r²SCAN+rVV10 gives a SnSSe (Se-Sn-S from the bottom) on ZrSe2 bilayer in AbC BcA stacking (atomic planes listed from the bottom, A/B/C for anions, layers strained to share one in-plane unit cell) (remark: not checked against measurements) a valence band maximum relative to the vacuum above (at Γ) of -6.273 eV, a share of the valence band maximum on layer 1 from the bottom of 99 %, a share of the valence band maximum on layer 2 from the bottom of 1 %, a conduction band minimum relative to the vacuum above (at M) of -5.625 eV, a share of the conduction band minimum on layer 1 from the bottom of 73 % and a share of the conduction band minimum on layer 2 from the bottom of 27 %.
r²SCAN+rVV10 gives a bilayer of GaSe-type In2SeTe (Se-In-In-Te from the bottom) in AbbA CaaC stacking (stacking listed bottom to top, anions in uppercase) (remark: not checked against measurements) a valence band maximum relative to the vacuum above (at 0.15 of the way from Γ to K) of -5.355 eV, a share of the valence band maximum on layer 1 from the bottom of 60 %, a share of the valence band maximum on layer 2 from the bottom of 40 %, a conduction band minimum relative to the vacuum above (at Γ) of -4.135 eV, a share of the conduction band minimum on layer 1 from the bottom of 35 % and a share of the conduction band minimum on layer 2 from the bottom of 65 %.
rev-vdW-DF2 with spin-orbit coupling gives a bilayer of GaSe-type GaInS2 (S-In-Ga-S from the bottom) on PtSe2 in AbC BaaB stacking (atomic planes listed from the bottom, A/B/C for anions, layers strained to share one in-plane unit cell) (remark: not checked against measurements) a valence band maximum relative to the vacuum above (at 0.28 of the way from Γ to K) of -5.348 eV, a share of the valence band maximum on layer 1 from the bottom of 85 %, a share of the valence band maximum on layer 2 from the bottom of 15 %, a conduction band minimum relative to the vacuum above (at Γ) of -4.391 eV, a share of the conduction band minimum on layer 1 from the bottom of 7 % and a share of the conduction band minimum on layer 2 from the bottom of 93 %.
LDA gives a bilayer of MoSiGeN4 (N-Si-N-Mo-N-Ge-N from the bottom) on WSi2N4 in AbBcBbA BcCaCcB stacking (sites lettered from the bottom, anions in capitals, strained to a common lattice) (remark: not checked against measurements) a valence band maximum relative to the vacuum above of -5.669 eV and a conduction band minimum relative to the vacuum above of -4.498 eV.
rev-vdW-DF2 predicts that a Janus WSSe homobilayer with atomic sequence Se-W-S-S-W-Se and stacking sequence AbA BcB from bottom to top (vertical pressure Pz = 4 GPa, site labels in bottom-up order, uppercase anions) (remark: not checked against measurements) has a valence band maximum relative to the vacuum above of -4.535 eV and a conduction band minimum relative to the vacuum above of -3.711 eV.
rev-vdW-DF2 gives an antiparallel bilayer of GaSe-type AlS on GaS in AbbA CbbC stacking (atomic planes listed from the bottom, A/B/C for anions, layers strained to share one in-plane unit cell) (remark: not checked against measurements) a valence band maximum relative to the vacuum above of -6.150 eV and a conduction band minimum relative to the vacuum above of -4.333 eV.
r²SCAN+rVV10 predicts that a bilayer of PtSSe (S-Pt-Se from the bottom) on ZrS2 in AbC BaC stacking (sites lettered from the bottom, anions in capitals, strained to a common lattice) (remark: not checked against measurements) has a valence band maximum relative to the vacuum above (at 0.25 of the way from Γ to K) of -5.719 eV, a share of the valence band maximum on layer 1 from the bottom of 17 %, a share of the valence band maximum on layer 2 from the bottom of 83 %, a conduction band minimum relative to the vacuum above (at M) of -4.781 eV, a share of the conduction band minimum on layer 1 from the bottom of 99 % and a share of the conduction band minimum on layer 2 from the bottom of 1 %.
HSE06 on r²SCAN+rVV10 geometries predicts that a bilayer of GaSe-type GaInS2 (S-Ga-In-S from the bottom) on SnS2 in AbC BccB stacking (atomic planes listed from the bottom, A/B/C for anions, layers strained to share one in-plane unit cell) (remark: not checked against measurements) has a valence band maximum relative to the vacuum above (at 0.28 of the way from Γ to K) of -7.123 eV, a share of the valence band maximum on layer 1 from the bottom of 7 %, a share of the valence band maximum on layer 2 from the bottom of 93 %, a conduction band minimum relative to the vacuum above (at M) of -5.443 eV, a share of the conduction band minimum on layer 1 from the bottom of 98 % and a share of the conduction band minimum on layer 2 from the bottom of 2 %.